RPBE predicts that a single Pt atom adsorbed at an A-type, square-microfaceted step of Au(111) (remark: the same calculation in r2SCAN+rVV10 missed its lab check on barriers) has a migration barrier on the upper terrace, by hopping of 0.182 eV, a hop barrier for an adatom attached at the step's foot, moving along the step of 0.685 eV, a step-edge crossing barrier for a downward hop, referenced to the adatom at the upper edge of 0.550 eV, an Ehrlich-Schwoebel (ES) barrier, hopping mechanism, as descent saddle minus terrace saddle of 0.249 eV, a step-descent barrier by exchange, from the upper step edge of 0.000 eV and a saddle-point energy for step descent by exchange relative to the terrace-diffusion saddle point of -0.301 eV.
r2SCAN+rVV10 predicts that a single Fe adatom at an A step (with a square microfacet) of Ni(111) (remark: this method missed its lab check on barriers) has a migration barrier on the upper terrace, by hopping of 0.079 eV, a hop barrier for an adatom attached at the step's foot, moving along the step of 0.366 eV, a step-edge crossing barrier for a downward hop, referenced to the adatom at the upper edge of 0.705 eV, an Ehrlich-Schwoebel (ES) barrier, hopping mechanism, as descent saddle minus terrace saddle of 0.754 eV, a step-descent barrier by exchange, from the upper step edge of 0.426 eV and a saddle-point energy for step descent by exchange relative to the terrace-diffusion saddle point of 0.474 eV.
RPBE predicts that an adsorbed Pt monomer at a type-B step (triangular microfacet) on Rh(111) (remark: the same calculation in r2SCAN+rVV10 missed its lab check on barriers) has a migration barrier on the upper terrace, by hopping of 0.196 eV, a hop barrier for an adatom attached at the step's foot, moving along the step of 0.708 eV, a step-edge crossing barrier for a downward hop, referenced to the adatom at the upper edge of 0.449 eV, an Ehrlich-Schwoebel (ES) barrier, hopping mechanism, as descent saddle minus terrace saddle of 0.230 eV, a step-descent barrier by exchange, from the upper step edge of 0.474 eV and a saddle-point energy for step descent by exchange relative to the terrace-diffusion saddle point of 0.256 eV.
RPBE predicts that a single Mn adatom at a close-packed step of Ta(110) (remark: the same calculation in r2SCAN+rVV10 missed its lab check on barriers; functionals disagree on its spin) has a migration barrier on the upper terrace, by hopping of 0.313 eV, a hop barrier for an adatom attached at the step's foot, moving along the step of 0.339 eV, a step-edge crossing barrier for a downward hop, referenced to the adatom at the upper edge of 0.817 eV, an Ehrlich-Schwoebel (ES) barrier, hopping mechanism, as descent saddle minus terrace saddle of 0.561 eV, a step-descent barrier by exchange, from the upper step edge of 0.693 eV and a saddle-point energy for step descent by exchange relative to the terrace-diffusion saddle point of 0.437 eV.